Calculated properties

Formula, Space group, Case, Theory, Remark, Result
gaseous TaCl4(NH2), -, name: amidotetrachlorotantalum, CCSD(T)//ωB97X-D3(BJ), not checked against measurements, vertical ionization energy 10.73 eV; adiabatic ionization energy 9.53 eV; E(neutral) − E(anion) with both at the neutral equilibrium geometry 1.92 eV; EA_adiab 2.20 eV; vertical detachment energy (VDE) of the anion 2.44 eV
α-cristobalite SiO2(101) surface with 4.9 single silanol groups per nm², -, "band of the O-H stretch of hydrogen-bonded OH bonded to Si (one mode per cell) at the reacting site before the step O-HfCl3* + NH3 → O-HfCl2(NH2)* + HCl (earlier: HfCl4 binds at O-H and loses Cl as HCl), in-plane cell area of 1.6 nm²", PBEsol, not checked against measurements, surface-normal component of the infrared intensity per cell 140 km/mol
amorphous oxide of In and Zn in the atomic ratio 1:2, -, "O atom (bonded to 4 Zn; 2.61 Å from the defect) at an O vacancy holding two H (charge +2; as one H on metal and a hydroxyl; the missing O was bonded to 1 In and 3 Zn; nearest metals Zn at 1.9 Å, Zn at 2.0 Å, In at 2.2 Å, Zn at 2.2 Å and Zn at 2.8 Å)", r2SCAN, "not checked against measurements; a learned potential made the glass; without the cell's charged background, about 0.2 eV higher per unit of positive charge; with the core hole its sign may differ", "initial-state oxygen 1s core-electron binding energy minus its mean value in the film without defects 0.26 eV; O 1s binding energy shift in the initial-state approximation, relative to the same atom without the defect -0.12 eV"
clean wz-ZnO(10-10) surface, -, "ordered monolayer of the phosphonic acid C6H7O3P (R-PO(OH)2 → RPO3H* + H*, R = phenyl, H* on a surface anion), 3.98 molecules per square nanometre, with 2 in the computational cell", BEEF-vdW on rev-vdW-DF2 geometries, "this kind of calculation missed its lab check; such changes were mostly too negative; protons moved, so the layer isn't quite the equation's product", WF shift vs. uncoated substrate (flat-band vacuum-level step) -0.43 eV
amorphous oxide with a metal composition of In:Ga:Zn = 2:3:1, -, "O atom (bonded to 1 In and 2 Ga; 2.71 Å from the defect) at an O vacancy (charge +2; the missing O was bonded to 1 In, 2 Ga and 1 Zn; nearest metals In at 2.0 Å, Ga at 2.0 Å, Zn at 2.2 Å, Ga at 2.4 Å and Ga at 3.4 Å)", r2SCAN, such values missed their lab check; a learned potential made the glass; includes a lasting rearrangement of the glass, NQCC C_Q for ¹⁷O 4.91 MHz; electric-field-gradient (EFG) asymmetry η 0.06
"initially bare Pd(111), after adsorbing 5.1 Cl per nm²", -, "removal of one surface atom as PdCl2(g), 0.79 nm² cell", r²SCAN+rVV10, not checked against measurements; an upper bound; its electronic state is in doubt; r2SCAN+rVV10's magnetism here may be an artefact, "lowest removal energy found among the sites, with any ligands supplied by the surface 5.89 eV"
"In-doped layered hexagonal GaN (8.33% of cation sites, layers held flat)", -, "wz (0001) in-plane lattice, ε∥ = 0%, 1 SQS, Ga44In4N48", HSE06 on r²SCAN+rVV10 geometries, this method missed its lab check, theoretical Eg (counting any defect levels) 3.1 eV
rhombohedral yttrium oxide fluoride, -, vanadium incorporated on the yttrium sublattice, r²SCAN with HSE06 band edges, less sure for a partly filled d or f shell; the carriers may be the host's own; a charge may not be stable; the host's gap may be too narrow; this method missed its lab check, (-2/-1) level relative to the valence band maximum 5.99 eV; (-2/-1) level's depth below the conduction band minimum 0.65 eV; (-3/-2) level relative to the valence band maximum 6.32 eV; (-3/-2) level's depth below the conduction band minimum 0.32 eV
diamond (carbon), -, "interstitial arsenic, lowest-energy structure on the migration pathway", HSE06, a rival form or path lies close; the same calculation in r2SCAN missed its lab check, "lowest of the three principal elastic dipole components, charge -1, Fermi level pinned to the VBM (positive = lattice dilation) 42.8 eV; middle eigenvalue of the elastic dipole tensor, charge state -1, EF at the valence band maximum (positive for lattice expansion) 54.9 eV; highest elastic dipole principal value for the defect with charge -1, Fermi level at the top of the valence band (expansion positive) 96.9 eV"
reaction ScCp2Cl* → Sc(cyclo[CCHCHCHCH])CpCl* + H* on Al/Sc-terminated Al3Sc(111) precovered with 6.9 Cl per nm², -, in-plane cell area 2.03 nm², rev-vdW-DF2, -, stretched C-H bond length in the TS geometry (bond breaking) 1.39 Å; TS imaginary mode frequency with a frozen slab (absolute value) 1051 1/cm; net Bader charge of the adsorbate at the transition state -0.80 e; ZPE(TS) − ZPE(reactant state) -0.19 eV
amorphous oxide of In and Zn in the atomic ratio 5:1, -, "In atom (bonded to 6 O at 2.02 to 2.62 Å), undefected host, quenched structure no. 3", r²SCAN with semicore states, "such values missed their lab check, which had only other elements; a learned potential made the glass", ¹¹⁵In NQCC (C_Q) -355 MHz
Au(111) + 4.6 O/nm² (adsorbed on the bare surface), -, "removal of one surface atom as AuO(g), surface area of 0.87 nm² per cell", r²SCAN+rVV10, "not checked against measurements; a rebuilt layer, which a real surface needn't reach; an upper bound", "lowest removal energy found among the sites, with any ligands supplied by the surface 4.32 eV"
S at the Σ9 (114)[1-10] symmetric tilt grain boundary in bcc W, -, one solute atom per 0.85 nm², r2SCAN, only its sign was checked against measurements, "Δ(2γ_int) per solute atom in the Rice-Wang model, solute in the as-cleaved position (negative = embrittling) -1.97 eV; ΔW_sep per unit area, no solute redistribution after cleavage -0.37 J/m^2"
monoclinic hafnium dioxide, -, "complex of zirconium incorporated on the hafnium sublattice and sulfur incorporated on the oxygen sublattice, charge +1, spin 1/2, on the O site with 3 Hf at a mean 2.08 Å, about C1 symmetry, nucleus: Zr with 6 O at 2.04 to 2.23 Å and 1 S at 2.89 Å, part of the defect, 2.89 Å from the atom with the most spin", DD-PBE0 on HSE06 geometries, this charge is never the stable one, CQ(⁹¹Zr) -50.7 MHz; spin-up minus spin-down electron count in the atom's Voronoi cell 0.024 electrons
elemental silicon, -, "complex of interstitial chromium and a substitutional gallium impurity, charge 0, spin 5/2, about C3v symmetry, nucleus: Ga with 4 Si at 2.33 to 2.47 Å and 1 Cr at 2.51 Å, part of the defect, 2.51 Å from the atom with the most spin", PBEsol on HSE06 geometries, the isotropic part lacks core polarization, ⁶⁹Ga isotropic hyperfine coupling -8.64 MHz; ⁶⁹Ga anisotropic hyperfine parameter b (A∥ = a + 2b) -2.34 MHz
the gas-phase ligand exchange ScBr3 + Al(N(CH3)2)3 → Sc(N(CH3)2)Br2 + Al(N(CH3)2)2Br, -, -, ωB97X-D3(BJ), -, "ΔrS(298 K, 1 bar) 25.1 J/(mol K); zero-point energy correction to the reaction enthalpy -0.1 kJ mol⁻¹"
4H-SiC, P63mc, "Ga on Si's site next to Sc on Si's site, 4H polytype, charge -1, spin 1/2, on the hexagonal site of Si and the quasi-cubic site of Si, about Cs symmetry, nucleus: Sc with 4 C at 2.10 to 2.17 Å, part of the defect, 2.12 Å from the atom with the most spin", r²SCAN on HSE06 geometries, -, spin-up minus spin-down electron count in the atom's Voronoi cell 0.105 electrons
magnesia, -, "zirconium incorporated on the magnesium sublattice, charge 0, spin 1, about D4h symmetry, nucleus: O with 6 Mg at 2.10 to 2.11 Å, 3.64 Å from the atom with the most spin, mean of 8 alike", DD-PBE0 on HSE06 geometries, -, isotropic ¹⁷O HFCC -0.21 MHz; anisotropic ¹⁷O hyperfine coupling constant b (A∥ = a + 2b) -0.25 MHz; ¹⁷O quadrupole coupling constant 0.05 MHz; spin-up minus spin-down electron count in the atom's Voronoi cell 0.003 electrons
bare NiO(100), -, "ligand transfer O* + CCl4 → O-CCl3* + Cl*, which hands Cl to a top Ni atom (originally bonded to 5 O), 1.38 nm² cell", RPBE//r²SCAN+rVV10, not checked against measurements; a spin crossing wasn't calculated; its electronic state is in doubt; other bonds change too, "Ea from an intermediate 1.57 eV; saddle-point energy relative to the separated reactants 1.56 eV; transition-state energy relative to the final state, ETS − EFS 2.52 eV; overall barrier height, max(Ej − Ei) for state j after state i 1.57 eV"
substitutional defect Ta_S in an unsupported 2H-WS2 sheet one monolayer thick, -, -, rev-vdW-DF2, such values missed their lab check, (0/+1) level relative to the valence band maximum 0.92 eV; donor ionization energy (0/+1) 0.95 eV; vacuum-aligned ε(+1/0) -5.01 eV; acceptor ionization energy (-1/0) 2.04 eV; (-1/0) level's depth below the conduction band minimum -0.18 eV; vacuum-aligned ε(0/-1) -3.89 eV
H_O (one H on an O site) in amorphous In-W-Zn oxide with In:W:Zn = 3:1:2, -, site mean, HSE06 (relaxed in HSE06), a learned potential made the glass; not checked against measurements, "lowest elementary-step barrier for H leaving a metal to become a hydroxyl, charge +1 1.08 eV; lowest elementary-step migration energy of metal-bound H to another metal, charge +1 1.28 eV"
rock salt AlN with Ga on 8.33% of the cation sites and Y on 8.33% of the cation sites, -, "stress-free, one quasi-random Al40Ga4Y4N48 cell", LDA, not checked against measurements, cell parameter a 4.120 Å
amorphous oxide of Ga and Zn in the atomic ratio 5:1, -, "O atom (bonded to 2 Ga and 1 Zn; 2.78 Å from the defect) at an O vacancy (charge +2; the missing O was bonded to 2 Ga and 1 Zn; nearest metals Ga at 2.1 Å, Ga at 2.5 Å, Zn at 2.6 Å, Ga at 2.9 Å and Ga at 3.3 Å)", LAK on r²SCAN geometries, such values missed their lab check; a learned potential made the glass; includes a lasting rearrangement of the glass, NQCC C_Q for ¹⁷O 4.60 MHz
isolated slab with 6 metal-atom layers built from bulk P21/c ZrO2 in the (-111) orientation, -, "clean surfaces, 2 Dy substituting for Zr and 1 O vacancy per 44 Å² cell, dopants in the surface cation layer", one-shot HSE06 on r²SCAN+rVV10 orbitals and geometries, not checked against measurements; the k-mesh can miss a band edge; 4f levels left out, ionisation energy at the face closer to the dopants 6.62 eV; ionization energy (IE) on the side opposite the dopants 7.60 eV; surface electron affinity on the side of the slab closer to the dopants 1.53 eV; far-side electron affinity 2.51 eV; theoretical Eg (counting any surface states) 5.1 eV